DFT-r2SCAN predicts that NbTa3C4 (R-3m) has a majority-minus-minority spin polarisation of the current of 0.00 %, a minimum plasma frequency over all directions of 7.16 eV, a maximum plasma frequency over all directions of 7.67 eV, a ρ_0λ of 8.0 10⁻¹⁶ Ω m², a ρ × λ (best axis) of 7.7 10⁻¹⁶ Ω m² and a ρλ along the worst axis of 8.7 10⁻¹⁶ Ω m².